First-principles data

| crystal | symmetry | system | theory | remark | result |
|---|---|---|---|---|---|
| Cu2AlBSe4 | I-4 | - | r²SCAN | - | shear modulus G 40 GPa; Young's modulus E 104 GPa |
| Mn3Ir5 | Cmmm | - | PBEsol+DMFT at 600 K with a fixed double counting, paramagnetic | - | band gap of the paramagnetic state from DMFT 0.0 eV; largest instantaneous local magnetic moment along one axis from DMFT 3.38 Bohr magnetons; local magnetic moment at long times in dynamical mean-field theory 3.08 Bohr magnetons |
| chalcopyrite cadmium tin phosphide | - | (110) facet | r²SCAN | - | ionization potential 5.48 eV |
| Nd2Mn3Cu9As7 | P-6 | - | r²SCAN | 4f moments left out | net moment per magnetic atom from an unconstrained noncollinear calculation 0.00 Bohr magnetons; μ₀M (noncollinearity allowed) 0.00 T |